| compound | case | functional | remark | result |
|---|---|---|---|---|
| PH3 adsorbed on Al/Ru-terminated RuAl(110) | - | r2SCAN+rVV10//rev-vdW-DF2 | the same calculation in rev-vdW-DF2 missed its lab check; some starts fell apart, so it may be short-lived; the slab's lower magnetic state isn't used | adsorption energy ΔE_ads (exothermic negative) -1.90 eV |
| CH3N(CH3)CH2CHCH2 on the Ni/Si-terminated NiSi(010) surface (b < a < c setting) | - | optB88-vdW//rev-vdW-DF2 | the same calculation in rev-vdW-DF2 missed its lab check | adsorption energy ΔE_ads (exothermic negative) -2.85 eV; formation energy w.r.t. CH4(g) + NH3(g) + H2(g) 2.45 eV |
| Al(EtCp)Cl2 adsorbed on Al-terminated NiAl(100) | - | rev-vdW-DF2 | this method missed its lab check; an adsorbate's ring lies on the surface, and has nearly left its metal | adsorption energy ΔE_ads (exothermic negative) -3.32 eV; ΔE_f [Al(s), CH4(g), HCl(g), H2(g) reference] 1.40 eV |
| HCOOH on acac-precovered Ir(211) (1.6 acac/nm²) | 1.82 nm² cell, acac: acetylacetonate | rev-vdW-DF2 | this method missed its lab check on clean surfaces; the layer rearranges into a lower form than its reference; the search may have missed a lower arrangement of the layer | adsorption energy ΔE_ads (exothermic negative) -0.99 eV |
| Mo(PhEt)2 adsorbed on Mo(321) precovered with 9.0 NH per nm² | 1.67 nm² cell, PhEt: ethylbenzene | rev-vdW-DF2 | this method missed its lab check on clean surfaces; the search may have missed a lower arrangement of the layer | adsorption energy ΔE_ads (exothermic negative) -0.70 eV |
| AlHCl2 on Al/Cu-terminated θ-CuAl2(101) | - | optB88-vdW//rev-vdW-DF2 | the same calculation in rev-vdW-DF2 missed its lab check | adsorption energy ΔE_ads (exothermic negative) -1.43 eV; formation energy relative to Al(s), HCl(g) and H2(g) -3.34 eV |
| N2O* on O-precovered Ru(0001), 9.8 O nm⁻² | lateral cell area: 1.02 nm² | r2SCAN+rVV10//rev-vdW-DF2 | the same calculation in rev-vdW-DF2 missed its lab check on clean surfaces | adsorption energy ΔE_ads (exothermic negative) -0.89 eV |
| Si3H8 adsorbed on Si-terminated IrSi(011) (axes b < a < c) precovered with 2.5 CH2CHCH2 per nm² | 1.57 nm² cell | rev-vdW-DF2 | this method missed its lab check on clean surfaces; it may split as it lands | adsorption energy ΔE_ads (exothermic negative) -0.44 eV |